ωB97X-D3(BJ) run on gaseous AlCl2(hmds)⁺, doublet, cation of: (bis(trimethylsilyl)amido)dichloroaluminium finished: distance from the aluminum centre to a ligand chlorine atom = 2.050 Å, Al–N distance = 1.857 Å, θ_Cl-Al-Cl = 131 degrees, angle Cl-Al-N = 115 degrees
ωB97X-D3(BJ) run on pre-reactive complex for gas-phase ligand exchange between NbH₃Cl₂ and AlH₃ to form NbH₄Cl and AlH₂Cl, total electron spin 0 finished: d(Al–Cl) for the bond formed by the reaction = 4.38 Å, Al–Cl Mayer BO (bond made in the reaction) = 0.00